DFT results

We ran PET-MAD, harmonic, on a structure that the potential relaxed and DFT didn't on NiPtS2 [Pmna] and found that its MLIP-predicted lowest ω_opt(Γ) (< 0 if imaginary) is 51 cm⁻¹, its highest zone-centre mode wavenumber from an ML force field neglecting LO/TO splitting is 458 cm⁻¹, its lowest cell-doubling zone-boundary phonon frequency (MLIP, imaginary modes shown as negative) is 34 cm⁻¹, its frequency of the most unstable phonon mode with a machine-learned interatomic potential (negative, or 0 if all modes are stable) is 0 cm⁻¹, its highest phonon frequency from a machine-learned interatomic potential is 458 cm⁻¹ and its mean phonon frequency ⟨ω⟩ (MLIP) is 250 cm⁻¹.
We ran PET-OMat, harmonic, on a structure that the potential relaxed and DFT didn't on La6VN [P21/m] and found that its MLIP-predicted lowest ω_opt(Γ) (< 0 if imaginary) is 16 cm⁻¹, its highest zone-centre mode wavenumber from an ML force field neglecting LO/TO splitting is 618 cm⁻¹, its lowest cell-doubling zone-boundary phonon frequency (MLIP, imaginary modes shown as negative) is 8 cm⁻¹, its frequency of the most unstable phonon mode with a machine-learned interatomic potential (negative, or 0 if all modes are stable) is 0 cm⁻¹, its highest phonon frequency from a machine-learned interatomic potential is 645 cm⁻¹ and its mean phonon frequency ⟨ω⟩ (MLIP) is 141 cm⁻¹.
We ran PET-MAD, harmonic, on a structure that the potential relaxed and DFT didn't on Hf1 N3 Sn1 Y1 [Pnma, #62] and found that its MLIP-predicted lowest ω_opt(Γ) (< 0 if imaginary) is 13 cm⁻¹, its highest zone-centre mode wavenumber from an ML force field neglecting LO/TO splitting is 636 cm⁻¹, its lowest cell-doubling zone-boundary phonon frequency (MLIP, imaginary modes shown as negative) is 9 cm⁻¹, its frequency of the most unstable phonon mode with a machine-learned interatomic potential (negative, or 0 if all modes are stable) is 0 cm⁻¹, its highest phonon frequency from a machine-learned interatomic potential is 654 cm⁻¹ and its mean phonon frequency ⟨ω⟩ (MLIP) is 307 cm⁻¹.
When Cu2RuO5 [P2/m] is calculated with PET-OMat, harmonic, on a structure that the potential relaxed and DFT didn't, the MLIP-predicted lowest ω_opt(Γ) (< 0 if imaginary) is 80 cm⁻¹, the highest zone-centre mode wavenumber from an ML force field neglecting LO/TO splitting is 712 cm⁻¹, the lowest cell-doubling zone-boundary phonon frequency (MLIP, imaginary modes shown as negative) is 35 cm⁻¹, the frequency of the most unstable phonon mode with a machine-learned interatomic potential (negative, or 0 if all modes are stable) is 0 cm⁻¹, the highest phonon frequency from a machine-learned interatomic potential is 720 cm⁻¹ and the mean phonon frequency ⟨ω⟩ (MLIP) is 336 cm⁻¹.
When Sc1 Si3 Y3 [Pmc21, #26] is calculated with PET-OMat, harmonic, on a structure that the potential relaxed and DFT didn't, the MLIP-predicted lowest ω_opt(Γ) (< 0 if imaginary) is 42 cm⁻¹, the highest zone-centre mode wavenumber from an ML force field neglecting LO/TO splitting is 346 cm⁻¹, the lowest cell-doubling zone-boundary phonon frequency (MLIP, imaginary modes shown as negative) is 21 cm⁻¹, the frequency of the most unstable phonon mode with a machine-learned interatomic potential (negative, or 0 if all modes are stable) is 0 cm⁻¹, the highest phonon frequency from a machine-learned interatomic potential is 347 cm⁻¹ and the mean phonon frequency ⟨ω⟩ (MLIP) is 186 cm⁻¹.
When Ge1 Ru3 Sc1 [Pnma, #62] is calculated with PET-MAD, harmonic, on a structure that the potential relaxed and DFT didn't, the MLIP-predicted lowest ω_opt(Γ) (< 0 if imaginary) is 71 cm⁻¹, the highest zone-centre mode wavenumber from an ML force field neglecting LO/TO splitting is 286 cm⁻¹, the lowest cell-doubling zone-boundary phonon frequency (MLIP, imaginary modes shown as negative) is 44 cm⁻¹, the frequency of the most unstable phonon mode with a machine-learned interatomic potential (negative, or 0 if all modes are stable) is 0 cm⁻¹, the highest phonon frequency from a machine-learned interatomic potential is 295 cm⁻¹ and the mean phonon frequency ⟨ω⟩ (MLIP) is 184 cm⁻¹.
We ran PET-MAD, harmonic, on a structure that the potential relaxed and DFT didn't on CoPtGa2Te6 [P21/m] and found that its MLIP-predicted lowest ω_opt(Γ) (< 0 if imaginary) is 17 cm⁻¹, its highest zone-centre mode wavenumber from an ML force field neglecting LO/TO splitting is 241 cm⁻¹, its lowest cell-doubling zone-boundary phonon frequency (MLIP, imaginary modes shown as negative) is -7 cm⁻¹ and its highest phonon frequency from a machine-learned interatomic potential is 241 cm⁻¹.
When AlO(NO3) [Pca21] is calculated with PET-MAD, harmonic, on a structure that the potential relaxed and DFT didn't, the MLIP-predicted lowest ω_opt(Γ) (< 0 if imaginary) is 70 cm⁻¹, the highest zone-centre mode wavenumber from an ML force field neglecting LO/TO splitting is 1746 cm⁻¹, the lowest cell-doubling zone-boundary phonon frequency (MLIP, imaginary modes shown as negative) is 33 cm⁻¹, the frequency of the most unstable phonon mode with a machine-learned interatomic potential (negative, or 0 if all modes are stable) is 0 cm⁻¹, the highest phonon frequency from a machine-learned interatomic potential is 1751 cm⁻¹ and the mean phonon frequency ⟨ω⟩ (MLIP) is 564 cm⁻¹.